Relaxed structures from a DFT study of an O vacancy near the interface of SiO2 on the polar faces of Al0.25Ga0.75N

They can include metastable forms and reference structures, such as a clean host or a free molecule. Learned potentials proposed many of the starting structures, and made any amorphous part.

A periodic cell (Al40Ga118H12N150O145Si66), relaxed in HSE06:
531
Lattice="11.0371 11.4701 0 -11.9201 11.4701 0 0.8757 -0.6175 24.9292" pbc="T T T"
N -2.978 7.179 0.5
N -9.165 8.841 0.453
N 2.303 8.837 0.458
N -3.415 18.655 0.482
N -6.841 11.064 0.602
N 4.632 11.061 0.598
N -2.071 4.156 0.692
N 3.301 5.718 0.729
N 0.167 6.442 0.72
N -6.047 7.936 0.701
N 5.43 7.935 0.692
N -2.508 15.633 0.695
N 2.863 17.187 0.729
N -0.269 17.92 0.714
N 7.793 10.322 0.849
N -5.671 16.37 0.76
N 5.804 16.362 0.754
N -1.096 1.134 0.938
N 1.042 3.391 0.861
N -0.718 9.563 0.86
N -3.685 10.325 0.866
N -10.031 11.874 0.878
N 1.443 11.883 0.89
N -1.542 12.609 0.944
N -4.688 13.379 0.886
N 6.788 13.374 0.877
N 0.6 14.866 0.864
N -1.153 21.035 0.85
N -7.782 14.167 0.971
N 3.698 14.166 0.965
Ga -1.179 7.712 1.242
Ga -7.376 9.302 1.226
Ga 4.099 9.3 1.221
Ga -1.618 19.185 1.235
Ga -0.32 4.695 1.348
Ga -3.444 5.407 1.256
Ga 1.926 7.032 1.276
Ga -4.251 8.514 1.318
Ga 7.228 8.513 1.305
Al -10.415 10.058 1.292
Al 1.057 10.063 1.294
Ga -8.166 12.317 1.32
Ga 3.311 12.318 1.32
Ga -0.756 16.174 1.347
Ga -3.881 16.886 1.254
Ga 1.491 18.507 1.273
Ga -2.46 2.392 1.41
Ga 2.792 3.977 1.436
Al 5.025 6.178 1.383
Al 9.496 10.855 1.439
Ga -5.117 11.559 1.365
Ga 6.359 11.553 1.356
Ga -2.901 13.87 1.418
Ga 2.354 15.446 1.436
Al 4.586 17.645 1.384
Al 0.603 1.651 1.464
Al -1.982 10.859 1.45
Al 0.157 13.129 1.472
Ga -6.005 14.645 1.511
Ga 5.473 14.641 1.509
N -3.44 5.452 3.245
N -1.201 7.722 3.219
N -7.367 9.23 3.228
N 4.11 9.229 3.223
N 1.107 9.984 3.209
N -3.88 16.926 3.243
N -1.641 19.194 3.215
N 0.666 21.453 3.209
N 0.633 1.645 3.327
N -0.307 4.692 3.291
N 5.01 6.223 3.282
N 1.976 7.016 3.261
N -4.315 8.487 3.264
N 7.164 8.486 3.255
N -2.028 10.799 3.32
N 9.449 10.795 3.313
N -5.141 11.563 3.312
N 6.336 11.561 3.304
N -8.189 12.327 3.294
N 3.29 12.328 3.292
N 0.19 13.12 3.332
N -0.745 16.167 3.292
N 4.569 17.692 3.284
N 1.537 18.488 3.26
N 2.811 4.003 3.368
N -2.941 13.882 3.359
N 8.536 13.878 3.353
N -6.006 14.681 3.421
N 5.472 14.679 3.42
N 2.371 15.473 3.369
Ga 1.033 3.44 3.947
Ga -2.085 4.212 3.926
Al 3.265 5.754 3.912
Ga 0.168 6.484 3.877
Ga -2.962 7.224 3.897
Al -6.051 7.991 3.87
Al 5.427 7.992 3.865
Al 2.388 8.761 3.885
Ga -0.691 9.502 3.865
Ga -3.813 10.277 3.919
Ga 7.662 10.276 3.912
Ga -6.9 11.022 3.922
Ga 4.577 11.023 3.919
Ga -9.965 11.798 3.879
Ga 1.514 11.801 3.878
Ga -1.591 12.599 3.933
Ga 9.886 12.597 3.925
Ga -7.794 14.13 3.947
Ga -2.524 15.687 3.928
Al 5.882 16.449 3.924
Al -5.596 16.452 3.922
Al 2.825 17.225 3.915
Ga -0.271 17.957 3.877
Ga -3.403 18.697 3.893
Al 1.948 20.231 3.889
Ga -1.133 20.972 3.865
Ga -4.705 13.349 3.972
Ga 6.772 13.345 3.969
Ga 3.684 14.129 3.95
Ga 0.593 14.913 3.951
N 3.235 5.759 5.814
N -2.954 7.248 5.848
N -6.063 8.029 5.78
N 5.417 8.03 5.777
N 2.406 8.741 5.811
N -0.7 9.514 5.811
N -9.983 11.811 5.826
N 1.499 11.813 5.823
N -5.594 16.448 5.816
N 5.884 16.447 5.819
N 2.792 17.233 5.818
N -3.397 18.72 5.845
N 1.963 20.213 5.817
N -1.145 20.984 5.816
N 0.995 3.448 5.876
N -2.038 4.217 5.872
N 0.188 6.454 5.85
N -3.853 10.311 5.874
N 7.62 10.311 5.869
N -6.879 11.009 5.886
N 4.598 11.011 5.883
N -1.598 12.587 5.866
N 9.876 12.587 5.859
N -4.727 13.314 5.905
N 6.749 13.312 5.904
N -7.805 14.124 5.885
N 3.673 14.124 5.888
N 0.556 14.92 5.881
N -2.477 15.691 5.874
N -0.252 17.927 5.852
Al -0.296 4.7 6.449
Al 1.929 6.985 6.42
Al 4.144 9.257 6.447
Ga -2.044 10.784 6.443
Ga 9.425 10.786 6.434
Al 1.487 18.458 6.429
Ga 0.614 1.627 6.463
Ga 2.78 3.962 6.452
Ga -3.4 5.467 6.515
Ga 5.013 6.251 6.498
Ga -1.174 7.746 6.456
Ga -4.302 8.509 6.493
Ga 7.175 8.509 6.493
Al -7.335 9.255 6.452
Ga 1.058 10.035 6.451
Al -5.152 11.56 6.479
Al 6.321 11.56 6.481
Ga -8.219 12.315 6.47
Ga 3.258 12.315 6.477
Ga 0.178 13.096 6.469
Ga -2.936 13.871 6.454
Ga 8.538 13.871 6.452
Ga -6.023 14.662 6.485
Ga 5.455 14.661 6.487
Ga 2.341 15.435 6.456
Al -0.735 16.172 6.453
Ga -3.841 16.937 6.514
Ga 4.571 17.722 6.503
Ga -1.618 19.211 6.454
Ga 0.616 21.504 6.456
N -0.299 4.67 8.333
N 1.93 6.964 8.323
N -0.737 16.144 8.336
N 1.486 18.442 8.338
N 0.641 1.585 8.406
N 2.807 3.921 8.387
N -1.202 7.773 8.401
N -7.303 9.23 8.367
N 4.178 9.234 8.36
N 1.068 10.096 8.415
N -2.037 10.77 8.377
N 9.422 10.775 8.369
N -5.16 11.58 8.372
N 6.311 11.581 8.377
N -8.249 12.359 8.421
N 3.229 12.359 8.431
N 0.209 13.051 8.411
N -2.943 13.857 8.371
N 8.528 13.858 8.371
N -6.057 14.7 8.439
N 5.421 14.701 8.441
N 2.369 15.397 8.39
N -1.652 19.231 8.401
N 0.618 21.566 8.434
N -3.447 5.445 8.466
N 5.059 6.247 8.493
N -4.345 8.48 8.456
N 7.131 8.481 8.459
N -3.889 16.913 8.465
N 4.617 17.718 8.496
Ga 0.116 6.466 8.931
Ga 2.381 8.764 8.909
Al -7.807 14.148 8.933
Al 3.673 14.151 8.937
Ga -0.325 17.934 8.947
Ga 1.945 20.235 8.928
Ga 1.027 3.397 9.03
Ga -2.067 4.168 9.011
Ga 3.275 5.685 9.024
Ga -3.819 10.282 8.986
Ga 7.645 10.284 8.993
Ga -6.918 11.043 9.014
Ga 4.554 11.043 9.023
Al 1.514 11.841 9.041
Al -9.966 11.858 9.019
Ga -1.61 12.574 8.964
Ga 9.859 12.576 8.959
Ga -4.713 13.381 9.012
Ga 6.759 13.382 9.02
Ga 0.592 14.865 9.026
Ga -2.505 15.638 9.009
Ga 2.834 17.16 9.036
Ga -1.177 21.003 9.036
Ga -2.964 7.24 9.098
Al 5.418 8.009 9.145
Ga -0.7 9.539 9.068
Al -5.603 16.421 9.133
Al 5.875 16.423 9.135
Ga -3.415 18.704 9.105
Al -6.054 8.007 9.153
N 2.356 8.689 10.844
N -7.843 14.19 10.769
N 3.64 14.199 10.773
N -2.051 4.104 10.92
N 0.154 6.488 10.853
N -3.782 10.287 10.897
N 7.674 10.29 10.91
N -1.619 12.588 10.866
N 9.844 12.588 10.861
N -2.489 15.576 10.916
N -0.289 17.959 10.876
N 1.907 20.184 10.894
N 0.983 3.313 10.976
N 3.199 5.721 11.007
N -2.94 7.236 11.037
N -6.946 11.024 10.985
N 4.517 11.021 11.012
N -9.94 11.874 10.975
N 1.547 11.857 10.991
N -4.668 13.385 10.963
N 6.801 13.382 10.972
N 0.551 14.784 10.966
N 2.756 17.206 11.018
N -3.398 18.7 11.048
N -1.15 21.042 11.03
N -6.129 8.07 11.138
N 5.335 8.079 11.135
N -0.651 9.579 11.062
N -5.612 16.396 11.097
N 5.866 16.399 11.097
Al 1.873 6.954 11.16
Al 1.429 18.435 11.195
Ga 0.655 21.54 11.388
Al 0.531 1.547 11.543
Ga -0.29 4.678 11.515
Ga -2.047 10.831 11.525
Ga 9.403 10.84 11.525
Ga -5.129 11.576 11.487
Ga 6.335 11.58 11.516
Ga -8.111 12.46 11.494
Ga 3.351 12.474 11.497
Al 0.109 13.018 11.537
Al -2.899 13.84 11.535
Al 8.57 13.842 11.542
Ga -0.727 16.134 11.519
Ga 2.743 3.89 11.64
Ga 1.172 10.049 11.56
Ga -6.108 14.544 11.566
Ga 5.368 14.551 11.579
Ga 2.301 15.366 11.644
Ga -3.324 5.404 11.657
Ga -1.146 7.74 11.729
Ga -4.255 8.537 11.664
Ga 7.206 8.537 11.677
Al -7.504 9.343 11.698
Al 3.932 9.331 11.656
Ga -3.764 16.862 11.67
Ga -1.606 19.202 11.735
Ga 4.966 6.217 11.79
Ga 4.528 17.684 11.81
O -6.871 13.437 13.017
O 4.598 13.451 13.036
O 0.213 0.93 13.146
O 2.661 9.707 13.118
H 2.801 3.786 13.165
O -0.124 5.165 13.248
H -0.935 7.855 13.247
O -8.453 9.685 13.206
O -0.188 12.459 13.163
O -2.604 13.618 13.229
O 8.863 13.6 13.231
H 2.352 15.246 13.166
O -5.005 11.357 13.253
O 6.462 11.378 13.284
O -0.554 16.528 13.273
H -1.386 19.325 13.251
O -2.81 5.223 13.376
O -3.921 8.911 13.428
O 7.518 8.909 13.442
O -3.233 16.65 13.383
O 4.971 6.083 13.618
O -2.377 11.049 13.624
O 4.504 17.466 13.633
O 9.053 11.04 13.718
Si 9.842 12.544 13.936
Si -1.615 12.56 13.915
Si -3.949 10.412 13.982
Si 7.472 10.398 14.034
Si -1.422 5.235 14.186
Si -1.851 16.629 14.206
Si -6.736 13.695 14.633
O 3.234 7.679 14.677
Si 2.943 9.256 14.708
Si 4.713 13.712 14.654
Si -8.313 9.199 14.769
O -5.573 14.848 14.773
O 5.867 14.871 14.805
O 2.82 19.07 14.753
Si 4.143 6.362 14.97
O 4.313 10.04 14.982
Si 3.68 17.725 14.996
O -1.301 4.003 15.219
O -1.444 6.549 15.167
O -6.925 9.834 15.242
O -8.199 14.141 15.159
O 3.224 14.092 15.169
O 2.529 16.595 15.238
O -1.836 17.966 15.157
O 3.04 5.198 15.25
O -1.769 15.431 15.291
O -0.844 1.452 15.463
O -4.416 10.548 15.523
O -6.337 12.412 15.508
O -1.328 12.867 15.469
O 6.884 10.44 15.552
O 5.161 12.462 15.557
O 1.163 3.225 15.678
Si 2.699 3.725 15.83
O -9.538 9.539 15.783
O 1.777 9.507 15.809
O 0.667 14.625 15.816
O -3.757 5.537 15.907
Si -5.955 10.906 15.938
Si 5.347 10.897 15.875
Si 2.207 15.139 15.867
O -4.177 17.02 15.892
Si -0.401 2.939 15.995
Si -0.912 14.332 16.075
Si -4.836 15.518 16.062
Si 6.661 15.492 16.084
Si -2.577 6.63 16.299
O 5.075 6.6 16.317
Si -2.961 18.077 16.292
O -6.443 6.435 16.363
O -2.931 8.21 16.562
O 8.69 8.205 16.558
O -0.951 21.087 16.614
O -0.671 9.613 16.691
O -3.86 14.431 16.744
O 7.716 14.435 16.695
O -6.028 15.746 17.136
Si 0.585 20.842 17.12
Si 0.871 9.345 17.168
O 5.523 15.646 17.228
Si 9.536 9.352 17.347
O 2.96 3.773 17.402
Si -2.125 9.353 17.399
O 4.907 10.582 17.387
O 2.558 15.227 17.42
O -6.207 10.718 17.505
O -0.85 3.016 17.561
O 8.636 10.679 17.62
O -1.424 14.327 17.63
Si 5.602 5.782 17.651
O -2.019 6.137 17.738
O -3.043 10.655 17.731
Si 5.16 17.146 17.709
O -2.438 17.546 17.729
O 1.031 7.889 17.919
O 0.702 19.399 17.9
Si -2.409 2.923 18.045
Si -2.991 14.319 18.114
O -9.979 10.523 18.175
O 1.335 10.493 18.234
O -4.552 6.23 18.513
O 6.944 6.252 18.492
Si 3.171 4.601 18.749
O 4.38 5.682 18.69
O 8.405 13.013 18.824
Si 2.695 16.042 18.784
O 3.981 17.028 18.795
O -1.925 20.393 18.844
Si -3.039 5.729 18.928
O -1.691 8.883 18.89
Si 4.954 10.999 18.945
Si 8.066 11.453 18.95
O -3.378 12.967 18.907
Si -3.472 17.19 18.923
O -2.889 4.115 19.046
O 1.841 5.492 19.018
Si -3.741 11.384 19.049
O 1.425 17.018 18.993
Si -6.128 11.038 19.094
O -3.387 15.573 19.086
O 6.506 11.272 19.23
O 4.106 12.371 19.157
Si 1.375 7.023 19.279
O -7.019 12.406 19.312
Si 1.025 18.56 19.275
Si -10.086 11.091 19.694
O 3.58 3.429 19.776
O 4.39 9.745 19.819
Si 1.154 11.047 19.759
O -9.587 12.625 19.811
O 2.893 14.853 19.845
O -6.779 9.718 19.86
O 2.613 7.768 19.996
O 1.665 12.568 19.959
O 2.29 19.311 19.959
Si -8.135 13.327 20.082
Si 3.129 13.279 20.098
Si -1.625 9.839 20.205
Si 10.084 9.861 20.172
O 8.798 10.816 20.247
O -0.4 10.892 20.166
O 11.353 10.859 20.187
O -2.933 17.938 20.249
O -2.558 6.444 20.289
O 0.097 6.874 20.285
O -2.973 10.719 20.334
O -0.255 18.407 20.288
Si -8.05 9.111 20.691
Si 3.214 9.08 20.715
O -9.151 10.288 20.731
O 2.018 10.166 20.799
Si -1.676 18.607 21.035
Si -1.298 7.115 21.056
O -1.459 8.706 21.33
O -1.819 20.199 21.308
O 3.854 13.334 21.538
O -7.595 13.405 21.599
O 5.36 11.225 22.104
O -6.06 11.271 22.095
O -7.789 8.659 22.239
O 3.612 8.657 22.239
O -1.803 17.949 22.548
O -1.382 6.464 22.572
Si 4.798 12.626 22.613
Si -6.649 12.653 22.64
O 5.376 4.218 23.236
O -5.315 8.648 23.182
O 6.15 8.642 23.17
O 4.934 15.691 23.225
O 1.16 18.778 23.244
O 0.005 4.289 23.297
O 1.553 7.314 23.273
O -0.429 15.767 23.299
O -1.244 1.921 23.388
O -2.691 4.09 23.394
O 2.772 4.711 23.355
O -4.068 6.266 23.413
O -5.467 13.434 23.429
O -1.695 13.402 23.391
O 5.982 13.42 23.386
O -3.121 15.589 23.398
O 2.336 16.172 23.357
O -4.506 17.738 23.399
O 1.582 0.872 23.521
Ga -5.437 10.387 23.541
Ga 6.034 10.379 23.536
O 1.122 12.35 23.529
Si 2.298 19.848 23.543
O 4.687 6.623 23.556
O -2.737 8.339 23.595
O 8.746 8.341 23.562
Si 2.697 8.379 23.566
O -1.127 10.354 23.648
O 10.354 10.354 23.641
O -3.695 10.917 23.603
O 7.777 10.912 23.586
O 4.248 18.096 23.563
Ga 1.205 5.57 23.694
Si -2.514 6.755 23.691
O -9.438 9.859 23.662
O 2.011 9.863 23.701
Ga -4.884 15.216 23.745
Ga 6.585 15.19 23.733
Ga 0.777 17.046 23.688
Si -2.946 18.226 23.665
Si -1.258 3.463 23.805
Si 6.162 7.242 23.846
O -7.745 12.081 23.768
O 3.702 12.103 23.766
Si -1.694 14.944 23.808
Ga -0.169 0.595 23.887
Si 4.22 5.087 23.856
Si -5.314 7.245 23.856
Ga -0.627 12.069 23.894
Si 3.783 16.556 23.857
Si -2.597 9.862 24.029
Si 8.881 9.861 24.009
Si -9.176 11.401 24.05
Si 2.284 11.411 24.064
H 1.946 2.755 24.767
H 0.104 9.047 24.77
H -3.853 12.733 24.792
H 7.626 12.726 24.783
H 1.504 14.227 24.77
H -0.328 20.518 24.76
H -6.801 13.593 24.89
H 4.672 13.585 24.882
